First-principles data

| crystal | system | method | remark | result |
|---|---|---|---|---|
| oxidation of the Si–Si bond in the silicon cluster model SiH<sub>2</sub>(SiH<sub>3</sub>)-SiH<sub>3</sub> by HO<sub>2</sub>⁻ in aqueous solution | 1 further explicit water, etchant at 1 mol/L, an alternative to the lowest path found, multistep oxidation | LC-ωPBE-D3(BJ)/SMD//B3LYP-D4 | this method missed its lab check; with so few waters the barrier may be far off | overall free-energy barrier ΔG‡ (25 °C, largest climb from the reactants or any earlier minimum) 75.3 kJ mol⁻¹ |
| wet-chemical oxidation by H<sub>2</sub>SO<sub>5</sub> of the Si-C bond of Si(OH)F<sub>2</sub>-CH<sub>2</sub>SiH<sub>3</sub>, a molecular cluster representing SiC or SiCO, in water | 3 further explicit waters, etchant at 1 mol/L, its parts already together, an alternative to the lowest path found, multistep oxidation | ωB97M-V/C-PCM//B3LYP-D4 | this method missed its lab check; probably too high, as this functional overestimates saddles with a long O-O bond | overall free-energy barrier ΔG‡ (25 °C, largest climb from the reactants or any earlier minimum) 159.1 kJ mol⁻¹ |
| the aqueous cleavage of the Si-N bond of Si(OH)3-NH2 (a cluster model of silicon nitride) by HF | 2 further explicit waters, etchant at 1 mol/L, associative path | ωB97M-V/C-PCM//B3LYP-D4 | this method missed its lab check; ωB97M-V's Si-N barriers are far below those from measured etch rates | overall free-energy barrier ΔG‡ (25 °C, largest climb from the reactants or any earlier minimum) 23.1 kJ mol⁻¹; log10(k<sub>Eyring</sub>/s⁻¹) per bond at 25 °C with 1 mol/L etchant 8.7 |
| wet chemical oxidation of the Si-Ge bond in SiGe (cluster model SiH<sub>2</sub>(GeH<sub>3</sub>)-GeH<sub>3</sub>) by HO<sub>2</sub>⁻ in water | no further explicit waters, etchant at 1 mol/L, multistep oxidation | LC-ωPBE-D3(BJ)/SMD//B3LYP-D4 | this method missed its lab check; another path, with a much lower barrier, may be taken instead; with so few waters the barrier may be far off; ωB97M-V's barriers for Ge and SiGe are far above those from measured etch rates | overall free-energy barrier ΔG‡ (25 °C, largest climb from the reactants or any earlier minimum) 43.7 kJ mol⁻¹; log10(k<sub>Eyring</sub>/s⁻¹) per bond at 25 °C with 1 mol/L etchant 5.1 |